DFT results

Calculations on a nanosheet of monoclinic BiSbTe3 (#12) (1L nanosheet) with PBE+D3(BJ) yield a hole effective mass (harmonic mean over directions) of 0.254 m_e.